Relaxed structures from a DFT study of the reaction N-H* + AlCl3 → N-AlCl2* + HCl (first ligand exchange) on TiN(111), with a full layer of NH in the places of the next N

They can include metastable forms and reference structures, such as a clean host or a free molecule. Learned potentials proposed many of the starting structures, and made any amorphous part.

A slab (AlCl3H12N48O12Ti48), relaxed in r2SCAN+rVV10 with the first 48 atoms held:
124
Lattice="10.3475 0 0 -5.1737 8.9612 0 0 0 25" pbc="T T F"
O 1.725 0 6
O 6.898 0 6
O -0.862 1.494 6
O 4.311 1.494 6
O 1.725 2.987 6
O 6.898 2.987 6
O -0.862 4.481 6
O 4.311 4.481 6
O -3.449 5.974 6
O 1.725 5.974 6
O -0.862 7.468 6
O 4.312 7.468 6
Ti 3.449 0 6.95
Ti 8.623 0 6.95
Ti 0.862 1.494 6.95
Ti 6.036 1.494 6.95
Ti -1.725 2.987 6.95
Ti 3.449 2.987 6.95
Ti 0.862 4.481 6.95
Ti 6.036 4.481 6.95
Ti -1.725 5.974 6.95
Ti 3.449 5.974 6.95
Ti -4.311 7.468 6.95
Ti 0.862 7.468 6.95
N 0 0 8.169
N 5.174 0 8.169
N 2.587 1.494 8.169
N 7.761 1.494 8.169
N 0 2.987 8.169
N 5.174 2.987 8.169
N -2.587 4.481 8.169
N 2.587 4.481 8.169
N 0 5.974 8.169
N 5.174 5.974 8.169
N -2.587 7.468 8.169
N 2.587 7.468 8.169
Ti 1.725 0 9.389
Ti 6.898 0 9.389
Ti -0.862 1.494 9.389
Ti 4.311 1.494 9.389
Ti 1.725 2.987 9.389
Ti 6.898 2.987 9.389
Ti -0.862 4.481 9.389
Ti 4.311 4.481 9.389
Ti -3.449 5.974 9.389
Ti 1.725 5.974 9.389
Ti -0.862 7.468 9.389
Ti 4.312 7.468 9.389
N 3.45 0.002 10.609
N 0.86 1.49 10.611
N 6.033 1.498 10.61
N 3.448 2.989 10.609
N 8.621 2.984 10.612
N 0.86 4.477 10.61
N 6.037 4.483 10.608
N -1.722 5.974 10.609
N 3.449 5.976 10.612
N -4.306 7.468 10.609
N 0.864 7.469 10.611
N 3.448 8.959 10.611
Ti 5.177 0.003 11.833
Ti 2.587 1.495 11.824
Ti 7.756 1.484 11.837
Ti -0.002 2.982 11.832
Ti 5.171 3.002 11.833
Ti -2.585 4.481 11.824
Ti 2.581 4.485 11.834
Ti 0.007 5.973 11.833
Ti 5.175 5.978 11.832
Ti -2.573 7.472 11.833
Ti 2.587 7.468 11.836
Ti 5.167 8.952 11.837
N 1.725 0.003 13.047
N 4.308 1.497 13.046
N 1.723 2.987 13.049
N 6.9 2.989 13.046
N -0.862 4.479 13.048
N -3.445 5.973 13.046
N 9.474 1.474 13.061
N 4.315 4.484 13.052
N 1.729 5.982 13.057
N -0.861 7.473 13.052
N 4.307 7.468 13.055
N 1.727 8.957 13.057
Ti 3.443 0.006 14.3
Ti 8.624 0 14.307
Ti 0.861 1.494 14.292
Ti 6.032 1.496 14.274
Ti -1.724 2.985 14.291
Ti 3.448 2.993 14.289
Ti 0.864 4.484 14.284
Ti 6.044 4.479 14.302
Ti -1.719 5.976 14.289
Ti 3.5 5.951 14.254
Ti -4.307 7.468 14.275
Ti 0.819 7.498 14.259
N 0.002 0.002 15.332
N 5.158 0.014 15.342
N 7.762 1.496 15.332
N 0.003 2.992 15.347
N 5.175 2.985 15.35
N 2.586 4.488 15.345
N 0.005 5.976 15.345
N 5.192 5.968 15.342
N 2.582 1.499 15.355
N -2.58 4.478 15.355
N -2.59 7.469 15.35
N 2.567 7.442 15.6
H 2.084 6.544 15.798
H 7.684 1.507 16.349
H -5.128 8.899 16.349
H 5.234 0.045 16.357
H 2.588 1.502 16.371
H 0.006 3.001 16.363
H 5.185 2.958 16.366
H -2.578 4.485 16.371
H 2.574 4.474 16.364
H 0.007 5.96 16.364
H 5.18 6.052 16.357
H -2.614 7.463 16.366
Al 2.704 7.695 17.475
Cl 6.863 0.466 18.251
Cl 1.696 5.951 18.277
Cl 4.712 7.677 18.253

A slab (AlCl3H12N48O12Ti48), relaxed in r2SCAN+rVV10 with the first 48 atoms held:
124
Lattice="10.3475 0 0 -5.1737 8.9612 0 0 0 25" pbc="T T F"
O 1.725 0 6
O 6.898 0 6
O -0.862 1.494 6
O 4.311 1.494 6
O 1.725 2.987 6
O 6.898 2.987 6
O -0.862 4.481 6
O 4.311 4.481 6
O -3.449 5.974 6
O 1.725 5.974 6
O -0.862 7.468 6
O 4.312 7.468 6
Ti 3.449 0 6.95
Ti 8.623 0 6.95
Ti 0.862 1.494 6.95
Ti 6.036 1.494 6.95
Ti -1.725 2.987 6.95
Ti 3.449 2.987 6.95
Ti 0.862 4.481 6.95
Ti 6.036 4.481 6.95
Ti -1.725 5.974 6.95
Ti 3.449 5.974 6.95
Ti -4.311 7.468 6.95
Ti 0.862 7.468 6.95
N 0 0 8.169
N 5.174 0 8.169
N 2.587 1.494 8.169
N 7.761 1.494 8.169
N 0 2.987 8.169
N 5.174 2.987 8.169
N -2.587 4.481 8.169
N 2.587 4.481 8.169
N 0 5.974 8.169
N 5.174 5.974 8.169
N -2.587 7.468 8.169
N 2.587 7.468 8.169
Ti 1.725 0 9.389
Ti 6.898 0 9.389
Ti -0.862 1.494 9.389
Ti 4.311 1.494 9.389
Ti 1.725 2.987 9.389
Ti 6.898 2.987 9.389
Ti -0.862 4.481 9.389
Ti 4.311 4.481 9.389
Ti -3.449 5.974 9.389
Ti 1.725 5.974 9.389
Ti -0.862 7.468 9.389
Ti 4.312 7.468 9.389
N 3.448 0.004 10.61
N 0.86 1.49 10.609
N 6.033 1.497 10.61
N 3.447 2.99 10.611
N 8.622 2.983 10.61
N 0.861 4.478 10.611
N 6.04 4.482 10.609
N -1.721 5.975 10.611
N 3.452 5.974 10.612
N -4.307 7.467 10.61
N 0.861 7.471 10.61
N 3.448 8.958 10.611
Ti 5.167 0.013 11.836
Ti 2.582 1.5 11.828
Ti 7.755 1.488 11.827
Ti -0.007 2.974 11.837
Ti 5.172 2.997 11.827
Ti -2.578 4.48 11.828
Ti 2.581 4.49 11.838
Ti 0.011 5.975 11.834
Ti 5.188 5.974 11.837
Ti -2.578 7.47 11.828
Ti 2.583 7.46 11.837
Ti 5.171 8.953 11.827
N 6.893 0.003 13.047
N 1.718 2.983 13.046
N -0.862 4.474 13.045
N 4.317 4.485 13.047
N -0.861 7.475 13.046
N 4.317 7.464 13.047
N 1.725 -0.001 13.052
N 4.303 1.508 13.055
N 9.476 1.479 13.056
N 6.898 2.987 13.052
N -3.433 5.974 13.056
N 1.724 5.975 13.068
Ti 3.456 0.003 14.308
Ti 8.623 0.002 14.263
Ti 0.857 1.498 14.31
Ti 6.029 1.49 14.308
Ti -1.719 2.985 14.308
Ti 3.448 2.989 14.261
Ti 0.851 4.461 14.26
Ti 6.035 4.488 14.31
Ti -1.724 5.974 14.261
Ti 3.472 5.976 14.261
Ti 0.851 7.488 14.261
Ti 6.037 7.461 14.309
N 5.164 0.017 15.33
N -0.01 2.971 15.328
N 5.192 5.975 15.331
N 2.579 1.51 15.354
N 7.753 1.478 15.354
N 5.162 3.003 15.354
N -2.569 4.482 15.354
N 2.548 4.545 15.427
N 0.074 5.974 15.429
N 2.549 7.403 15.43
N -2.567 7.466 15.354
N 5.162 8.946 15.354
H 0.089 3.148 16.339
H 2.841 4.048 16.273
H -0.509 5.969 16.27
H 4.986 5.976 16.342
H 2.841 7.902 16.275
H 0.095 8.799 16.341
H 2.588 1.5 16.37
H 7.759 1.49 16.371
H 5.169 2.991 16.37
H -2.578 4.482 16.371
H -2.565 7.471 16.37
H 5.169 8.954 16.371
Al 1.716 5.975 16.81
Cl 0.755 4.317 18.01
Cl 3.629 5.965 18.013
Cl 0.763 7.636 18.013

A slab (AlCl3H12N48O12Ti48), relaxed in r2SCAN+rVV10 with the first 48 atoms held:
124
Lattice="10.3475 0 0 -5.1737 8.9612 0 0 0 25" pbc="T T F"
O 1.725 0 6
O 6.898 0 6
O -0.862 1.494 6
O 4.311 1.494 6
O 1.725 2.987 6
O 6.898 2.987 6
O -0.862 4.481 6
O 4.311 4.481 6
O -3.449 5.974 6
O 1.725 5.974 6
O -0.862 7.468 6
O 4.312 7.468 6
Ti 3.449 0 6.95
Ti 8.623 0 6.95
Ti 0.862 1.494 6.95
Ti 6.036 1.494 6.95
Ti -1.725 2.987 6.95
Ti 3.449 2.987 6.95
Ti 0.862 4.481 6.95
Ti 6.036 4.481 6.95
Ti -1.725 5.974 6.95
Ti 3.449 5.974 6.95
Ti -4.311 7.468 6.95
Ti 0.862 7.468 6.95
N 0 0 8.169
N 5.174 0 8.169
N 2.587 1.494 8.169
N 7.761 1.494 8.169
N 0 2.987 8.169
N 5.174 2.987 8.169
N -2.587 4.481 8.169
N 2.587 4.481 8.169
N 0 5.974 8.169
N 5.174 5.974 8.169
N -2.587 7.468 8.169
N 2.587 7.468 8.169
Ti 1.725 0 9.389
Ti 6.898 0 9.389
Ti -0.862 1.494 9.389
Ti 4.311 1.494 9.389
Ti 1.725 2.987 9.389
Ti 6.898 2.987 9.389
Ti -0.862 4.481 9.389
Ti 4.311 4.481 9.389
Ti -3.449 5.974 9.389
Ti 1.725 5.974 9.389
Ti -0.862 7.468 9.389
Ti 4.312 7.468 9.389
N 3.447 0.004 10.614
N 8.625 0 10.608
N 0.864 1.497 10.613
N 6.035 1.493 10.611
N 3.448 2.99 10.61
N 8.622 2.984 10.61
N 0.862 4.482 10.612
N 6.038 4.478 10.613
N -1.727 5.971 10.613
N 3.452 5.974 10.608
N -4.309 7.468 10.61
N 0.86 7.468 10.609
Ti 0.005 0.001 11.82
Ti 2.588 1.508 11.842
Ti 7.762 1.488 11.837
Ti -0.006 2.991 11.832
Ti 5.168 2.984 11.831
Ti 2.588 4.487 11.838
Ti 7.762 4.466 11.842
Ti -0.001 5.982 11.832
Ti 5.179 5.973 11.821
Ti -2.583 7.468 11.839
Ti 2.586 7.468 11.825
Ti -0.001 8.955 11.831
N 1.721 0.004 13.046
N 1.725 5.985 13.043
N 6.895 5.97 13.046
N 4.312 7.468 13.037
N 1.725 8.95 13.043
N -0.86 1.5 13.053
N 4.308 1.488 13.056
N 1.725 2.996 13.058
N 6.899 2.979 13.058
N -0.866 4.486 13.057
N 4.314 4.474 13.053
N -0.858 7.468 13.056
Ti 6.053 1.504 14.243
Ti 0.879 4.471 14.244
Ti 8.622 0.009 14.276
Ti 0.863 1.495 14.293
Ti -1.725 2.989 14.329
Ti 3.45 2.988 14.329
Ti 6.036 4.482 14.293
Ti -1.733 5.987 14.286
Ti 3.448 5.968 14.278
Ti 0.895 7.468 14.269
Ti 6.031 7.469 14.291
Ti -1.732 8.949 14.287
N 10.342 0 15.348
N 7.76 1.492 15.335
N 2.587 4.482 15.336
N 5.169 5.975 15.348
N -2.625 7.468 15.301
N 2.591 1.486 15.362
N 0.007 3.009 15.361
N 5.181 2.966 15.36
N -2.582 4.489 15.362
N 2.597 7.468 15.355
N -0.028 6.063 15.475
N -0.028 8.873 15.476
H 5.257 0.619 16.21
H 0.082 5.356 16.211
H 7.668 1.358 16.346
H 2.495 4.616 16.346
H -2.538 7.468 16.325
H 2.598 1.437 16.378
H 0.049 2.977 16.376
H 5.225 2.996 16.376
H -2.577 4.537 16.378
H 5.156 5.985 16.365
H 2.778 7.47 16.358
H 5.155 8.952 16.364
Al 0.304 7.469 17.019
Cl 6.618 0.142 18.065
Cl 1.444 5.834 18.065
Cl -1.555 7.469 18.159

A slab (AlCl3H12N48O12Ti48), relaxed in r2SCAN+rVV10 with the first 48 atoms held:
124
Lattice="10.3475 0 0 -5.1737 8.9612 0 0 0 25" pbc="T T F"
O 1.725 0 6
O 6.898 0 6
O -0.862 1.494 6
O 4.312 1.494 6
O 1.725 2.987 6
O 6.898 2.987 6
O -0.862 4.481 6
O 4.312 4.481 6
O -3.449 5.974 6
O 1.725 5.974 6
O -0.862 7.468 6
O 4.312 7.468 6
Ti 3.449 0 6.95
Ti 8.623 0 6.95
Ti 0.862 1.494 6.95
Ti 6.036 1.494 6.95
Ti -1.725 2.987 6.95
Ti 3.449 2.987 6.95
Ti 0.862 4.481 6.95
Ti 6.036 4.481 6.95
Ti -1.725 5.974 6.95
Ti 3.449 5.974 6.95
Ti -4.312 7.468 6.95
Ti 0.862 7.468 6.95
N 0 0 8.17
N 5.174 0 8.17
N 2.587 1.494 8.17
N 7.761 1.494 8.17
N 0 2.987 8.17
N 5.174 2.987 8.17
N -2.587 4.481 8.17
N 2.587 4.481 8.17
N 0 5.974 8.17
N 5.174 5.974 8.17
N -2.587 7.468 8.17
N 2.587 7.468 8.17
Ti 1.725 0 9.389
Ti 6.898 0 9.389
Ti -0.862 1.494 9.389
Ti 4.312 1.494 9.389
Ti 1.725 2.987 9.389
Ti 6.898 2.987 9.389
Ti -0.862 4.481 9.389
Ti 4.312 4.481 9.389
Ti -3.449 5.974 9.389
Ti 1.725 5.974 9.389
Ti -0.862 7.468 9.389
Ti 4.312 7.468 9.389
N 3.452 0.001 10.612
N 0.865 1.492 10.609
N 6.034 1.497 10.612
N 3.449 2.99 10.612
N 8.622 2.986 10.61
N 0.86 4.476 10.612
N 6.033 4.485 10.612
N -1.723 5.973 10.61
N 3.448 5.976 10.613
N -4.307 7.467 10.61
N 0.864 7.467 10.611
N 3.449 8.959 10.611
Ti 5.181 0.002 11.835
Ti 2.588 1.496 11.828
Ti 7.756 1.491 11.83
Ti -0.004 2.971 11.837
Ti 5.173 2.992 11.833
Ti 2.583 4.49 11.84
Ti 7.76 4.48 11.824
Ti 0.005 5.975 11.834
Ti 5.167 5.984 11.842
Ti -2.576 7.465 11.833
Ti 2.584 7.469 11.836
Ti -5.172 8.957 11.832
N 1.728 0.001 13.048
N -0.858 1.489 13.05
N 4.311 1.495 13.05
N 1.727 2.985 13.049
N 6.899 2.986 13.049
N -0.866 4.476 13.044
N 6.899 5.971 13.047
N 4.303 4.499 13.063
N 1.728 5.981 13.059
N -0.862 7.466 13.053
N 4.308 7.465 13.053
N 1.728 8.954 13.057
Ti 8.678 0.029 14.234
Ti 0.874 1.497 14.305
Ti 6.037 1.49 14.285
Ti 3.451 2.994 14.293
Ti 8.621 2.981 14.289
Ti 0.86 4.477 14.272
Ti 6.034 4.484 14.296
Ti -1.733 5.967 14.293
Ti 3.452 5.981 14.31
Ti 0.823 7.439 14.276
Ti -4.305 7.473 14.278
Ti -1.716 8.96 14.292
N 0.012 0.004 15.346
N 5.174 0 15.346
N 7.76 1.48 15.35
N 5.178 2.984 15.35
N 2.59 4.484 15.337
N -0.021 5.959 15.337
N 5.18 5.973 15.331
N -2.589 7.466 15.349
N 2.594 1.497 15.357
N 0.002 2.99 15.351
N 7.759 4.473 15.355
N 2.536 7.473 15.604
H 2.243 8.449 15.815
H 5.204 6.043 16.348
H 5.209 0.013 16.364
H 2.603 1.483 16.373
H 7.753 1.517 16.367
H 0.009 3.018 16.367
H 5.189 2.982 16.366
H 2.502 4.445 16.352
H -2.562 4.472 16.371
H 0.04 5.914 16.353
H -2.606 7.467 16.365
H 5.16 8.886 16.36
Al 2.611 7.18 17.476
Cl 1.542 5.471 18.236
Cl 4.612 7.131 18.27
Cl 1.656 8.951 18.283

A slab (AlCl2H11N48O12Ti48), relaxed in r2SCAN+rVV10 with the first 48 atoms held:
122
Lattice="10.3475 0 0 -5.1737 8.9612 0 0 0 25" pbc="T T F"
O 1.725 0 6
O 6.898 0 6
O -0.862 1.494 6
O 4.311 1.494 6
O 1.725 2.987 6
O 6.898 2.987 6
O -0.862 4.481 6
O 4.311 4.481 6
O -3.449 5.974 6
O 1.725 5.974 6
O -0.862 7.468 6
O 4.312 7.468 6
Ti 3.449 0 6.95
Ti 8.623 0 6.95
Ti 0.862 1.494 6.95
Ti 6.036 1.494 6.95
Ti -1.725 2.987 6.95
Ti 3.449 2.987 6.95
Ti 0.862 4.481 6.95
Ti 6.036 4.481 6.95
Ti -1.725 5.974 6.95
Ti 3.449 5.974 6.95
Ti -4.311 7.468 6.95
Ti 0.862 7.468 6.95
N 0 0 8.169
N 5.174 0 8.169
N 2.587 1.494 8.169
N 7.761 1.494 8.169
N 0 2.987 8.169
N 5.174 2.987 8.169
N -2.587 4.481 8.169
N 2.587 4.481 8.169
N 0 5.974 8.169
N 5.174 5.974 8.169
N -2.587 7.468 8.169
N 2.587 7.468 8.169
Ti 1.725 0 9.389
Ti 6.898 0 9.389
Ti -0.862 1.494 9.389
Ti 4.311 1.494 9.389
Ti 1.725 2.987 9.389
Ti 6.898 2.987 9.389
Ti -0.862 4.481 9.389
Ti 4.311 4.481 9.389
Ti -3.449 5.974 9.389
Ti 1.725 5.974 9.389
Ti -0.862 7.468 9.389
Ti 4.312 7.468 9.389
N 3.454 -0.001 10.615
N 0.862 1.494 10.611
N 6.037 1.49 10.608
N -1.723 2.993 10.603
N 3.445 2.983 10.609
N 0.86 4.483 10.615
N 6.035 4.482 10.608
N -1.722 5.981 10.615
N 3.445 5.968 10.612
N -4.311 7.469 10.609
N 0.864 7.467 10.612
N 3.451 8.959 10.609
Ti 2.584 1.489 11.843
Ti 7.768 1.504 11.821
Ti -0.008 2.983 11.837
Ti 5.166 2.981 11.811
Ti -2.582 4.488 11.823
Ti 2.583 4.463 11.839
Ti 0.002 5.985 11.842
Ti 5.175 5.982 11.83
Ti -2.6 7.475 11.836
Ti 2.589 7.462 11.836
Ti -5.162 8.957 11.829
Ti 0.008 8.954 11.847
N -0.861 1.494 13.038
N 6.896 2.99 13.029
N 4.302 4.481 13.039
N -3.442 5.982 13.046
N 4.322 7.47 13.046
N 1.721 8.956 13.046
N 4.306 1.493 13.052
N 1.715 2.975 13.061
N -0.86 4.485 13.052
N 1.723 5.98 13.066
N -0.847 7.47 13.068
N -3.453 8.953 13.067
Ti 8.591 0.032 14.211
Ti 0.866 1.517 14.25
Ti 6.032 4.477 14.244
Ti 6.035 1.504 14.274
Ti -1.724 2.999 14.282
Ti 3.448 2.979 14.3
Ti 0.869 4.474 14.298
Ti -1.719 5.978 14.294
Ti 3.439 5.986 14.292
Ti 6.038 7.453 14.301
Ti -1.725 8.954 14.3
Ti 0.928 7.47 14.392
N 7.748 1.523 15.297
N 5.174 2.991 15.343
N 7.754 4.482 15.34
N 5.178 5.949 15.311
N 5.18 0.011 15.363
N 2.568 1.482 15.364
N -0.008 2.974 15.358
N 2.596 4.473 15.355
N 0.003 5.969 15.368
N -2.59 7.463 15.366
N 2.626 7.487 15.389
N 5.066 8.827 15.59
H 0.377 0.489 16.243
H 7.767 1.507 16.317
H 5.247 5.809 16.319
H 5.225 0.053 16.377
H 2.612 1.532 16.377
H -0.043 2.988 16.374
H 5.212 3.013 16.358
H 2.647 4.549 16.368
H 7.719 4.46 16.355
H 0.016 5.96 16.383
H -2.62 7.456 16.381
Al 3.782 7.96 16.76
Cl 8.262 0.502 18.182
Cl 4.368 6.442 18.202

A slab (AlCl2H11N48O12Ti48), relaxed in r2SCAN+rVV10 with the first 48 atoms held:
122
Lattice="10.3475 0 0 -5.1737 8.9612 0 0 0 25" pbc="T T F"
O 1.725 0 6
O 6.898 0 6
O -0.862 1.494 6
O 4.311 1.494 6
O 1.725 2.987 6
O 6.898 2.987 6
O -0.862 4.481 6
O 4.311 4.481 6
O -3.449 5.974 6
O 1.725 5.974 6
O -0.862 7.468 6
O 4.312 7.468 6
Ti 3.449 0 6.95
Ti 8.623 0 6.95
Ti 0.862 1.494 6.95
Ti 6.036 1.494 6.95
Ti -1.725 2.987 6.95
Ti 3.449 2.987 6.95
Ti 0.862 4.481 6.95
Ti 6.036 4.481 6.95
Ti -1.725 5.974 6.95
Ti 3.449 5.974 6.95
Ti -4.311 7.468 6.95
Ti 0.862 7.468 6.95
N 0 0 8.169
N 5.174 0 8.169
N 2.587 1.494 8.169
N 7.761 1.494 8.169
N 0 2.987 8.169
N 5.174 2.987 8.169
N -2.587 4.481 8.169
N 2.587 4.481 8.169
N 0 5.974 8.169
N 5.174 5.974 8.169
N -2.587 7.468 8.169
N 2.587 7.468 8.169
Ti 1.725 0 9.389
Ti 6.898 0 9.389
Ti -0.862 1.494 9.389
Ti 4.311 1.494 9.389
Ti 1.725 2.987 9.389
Ti 6.898 2.987 9.389
Ti -0.862 4.481 9.389
Ti 4.311 4.481 9.389
Ti -3.449 5.974 9.389
Ti 1.725 5.974 9.389
Ti -0.862 7.468 9.389
Ti 4.312 7.468 9.389
N 8.621 0.005 10.61
N 0.862 1.495 10.611
N 6.035 1.493 10.613
N -1.726 2.994 10.607
N 3.448 2.98 10.607
N 0.861 4.482 10.613
N 6.036 4.48 10.61
N -1.72 5.977 10.615
N 3.447 5.969 10.61
N -4.311 7.468 10.607
N 0.862 7.468 10.612
N -1.72 8.959 10.615
Ti 2.587 1.487 11.839
Ti 7.761 1.514 11.829
Ti -0.008 2.987 11.831
Ti 5.165 2.988 11.83
Ti -2.586 4.488 11.839
Ti 2.587 4.46 11.829
Ti 0.007 5.982 11.844
Ti 5.182 5.982 11.825
Ti -2.597 7.468 11.831
Ti 2.59 7.468 11.827
Ti -5.165 8.955 11.825
Ti 0.007 8.954 11.844
N 9.481 1.492 13.039
N 4.306 4.482 13.039
N 4.326 7.468 13.036
N 1.716 8.959 13.049
N 4.312 1.495 13.058
N 1.716 2.973 13.056
N 6.89 3.001 13.055
N -0.862 4.479 13.058
N -3.443 5.983 13.053
N 1.716 5.975 13.05
N -0.846 7.468 13.064
N -3.443 8.952 13.054
Ti 8.591 0.016 14.228
Ti 6.029 4.485 14.249
Ti 3.418 5.962 14.231
Ti 0.857 1.492 14.25
Ti 6.039 1.511 14.298
Ti 3.442 2.98 14.305
Ti 8.615 2.996 14.304
Ti 0.866 4.464 14.3
Ti -1.715 5.978 14.297
Ti -4.283 7.468 14.281
Ti -1.715 8.958 14.297
Ti 0.94 7.468 14.392
N 7.759 1.508 15.334
N 2.586 4.468 15.337
N 2.627 7.468 15.347
N 5.182 0.008 15.365
N 2.571 1.481 15.354
N -0.008 2.963 15.358
N 5.167 3.011 15.357
N 7.745 4.494 15.354
N 0.008 5.966 15.365
N 5.111 6.068 15.435
N -2.578 7.468 15.365
N 5.108 8.863 15.447
H 0.162 0.463 16.269
H 7.862 1.379 16.342
H 2.688 4.595 16.345
H 5.332 5.527 16.272
H 5.223 0.02 16.38
H 2.572 1.517 16.369
H -0.002 2.966 16.374
H 5.177 3.009 16.374
H 7.742 4.457 16.369
H 0.045 5.957 16.38
H -2.6 7.467 16.38
Al 4.031 7.482 16.587
Cl 8.98 0.139 18.104
Cl 3.862 5.868 18.111

A slab (AlCl2H11N48O12Ti48), relaxed in r2SCAN+rVV10 with the first 48 atoms held:
122
Lattice="10.3475 0 0 -5.1737 8.9612 0 0 0 25" pbc="T T F"
O 1.725 0 6
O 6.898 0 6
O -0.862 1.494 6
O 4.312 1.494 6
O 1.725 2.987 6
O 6.898 2.987 6
O -0.862 4.481 6
O 4.312 4.481 6
O -3.449 5.974 6
O 1.725 5.974 6
O -0.862 7.468 6
O 4.312 7.468 6
Ti 3.449 0 6.95
Ti 8.623 0 6.95
Ti 0.862 1.494 6.95
Ti 6.036 1.494 6.95
Ti -1.725 2.987 6.95
Ti 3.449 2.987 6.95
Ti 0.862 4.481 6.95
Ti 6.036 4.481 6.95
Ti -1.725 5.974 6.95
Ti 3.449 5.974 6.95
Ti -4.312 7.468 6.95
Ti 0.862 7.468 6.95
N 0 0 8.17
N 5.174 0 8.17
N 2.587 1.494 8.17
N 7.761 1.494 8.17
N 0 2.987 8.17
N 5.174 2.987 8.17
N -2.587 4.481 8.17
N 2.587 4.481 8.17
N 0 5.974 8.17
N 5.174 5.974 8.17
N -2.587 7.468 8.17
N 2.587 7.468 8.17
Ti 1.725 0 9.389
Ti 6.898 0 9.389
Ti -0.862 1.494 9.389
Ti 4.312 1.494 9.389
Ti 1.725 2.987 9.389
Ti 6.898 2.987 9.389
Ti -0.862 4.481 9.389
Ti 4.312 4.481 9.389
Ti -3.449 5.974 9.389
Ti 1.725 5.974 9.389
Ti -0.862 7.468 9.389
Ti 4.312 7.468 9.389
N 3.454 0 10.616
N 0.862 1.494 10.61
N 6.037 1.489 10.61
N -1.723 2.993 10.604
N 3.445 2.983 10.609
N 0.86 4.483 10.616
N 6.035 4.482 10.608
N -1.721 5.981 10.615
N 3.445 5.968 10.613
N -4.311 7.469 10.609
N 0.864 7.467 10.613
N 3.452 8.959 10.609
Ti 2.583 1.489 11.843
Ti 7.768 1.504 11.821
Ti -0.008 2.982 11.838
Ti 5.167 2.982 11.811
Ti -2.582 4.489 11.822
Ti 2.583 4.463 11.84
Ti 0.002 5.986 11.843
Ti 5.176 5.982 11.831
Ti -2.599 7.475 11.836
Ti 2.589 7.463 11.838
Ti -5.162 8.957 11.828
Ti 0.008 8.953 11.848
N -0.86 1.494 13.038
N 6.896 2.99 13.029
N 4.303 4.481 13.04
N -3.442 5.983 13.046
N 4.322 7.469 13.046
N 1.721 8.956 13.048
N 4.306 1.493 13.052
N 1.715 2.975 13.061
N -0.86 4.485 13.052
N 1.724 5.981 13.067
N -0.847 7.47 13.069
N -3.452 8.953 13.067
Ti 8.593 0.034 14.211
Ti 6.031 4.476 14.244
Ti 0.866 1.518 14.251
Ti 6.035 1.501 14.274
Ti -1.725 3.001 14.282
Ti 3.449 2.978 14.299
Ti 0.869 4.475 14.298
Ti -1.722 5.978 14.294
Ti 3.44 5.986 14.297
Ti 6.037 7.455 14.299
Ti -1.725 8.951 14.301
Ti 0.931 7.468 14.395
N 7.748 1.524 15.296
N 5.174 2.99 15.343
N 7.753 4.481 15.341
N 5.178 5.948 15.311
N 5.18 0.01 15.364
N 2.569 1.482 15.364
N -0.009 2.975 15.359
N 2.596 4.471 15.355
N 0.002 5.969 15.368
N -2.592 7.463 15.368
N 2.63 7.485 15.393
N 5.069 8.834 15.587
H 0.391 0.485 16.242
H 7.761 1.507 16.317
H 5.256 5.817 16.319
H 5.227 0.052 16.378
H 2.617 1.529 16.377
H -0.047 2.988 16.374
H 5.213 3.012 16.358
H 2.639 4.533 16.368
H 7.719 4.46 16.356
H 0.002 5.962 16.383
H -2.626 7.453 16.383
Al 3.789 7.97 16.761
Cl 8.21 0.486 18.18
Cl 4.479 6.504 18.213
